| Formula | Case | Functional | Remark | Barrier height referenced to the adsorbed state [eV] | Energy of the transition state above the separated reactants [eV] | Reverse activation barrier measured from the adsorbed final state [eV] | Energetic span of the reaction path, desorption included (largest rise from any state to a later one) [eV] |
|---|---|---|---|---|---|---|---|
| α-cristobalite SiO2(101) with single silanols (one OH per surface Si) at 4.9 per nm² | reaction O-MoCl4* + H2O → O-MoCl3(OH)* + HCl (co-reactant's ligand exchange; following O-H* + MoCl5 → O-MoCl4* + HCl; the grafted Mo is bonded to one O of the surface), 1.63 nm² supercell | r2SCAN+rVV10 | this method missed its lab check on barriers; a lower path may exist | 1.02 | -0.12 | 0.20 | 1.30 |